Computed values

Q: What does r2SCAN+rVV10 give for P4132 Nb3Al2C(110)/P42/mnm MnF2(110) (remark: this method failed a lab check: work of separation)?
A: The work of interfacial separation is 1.27 J m⁻².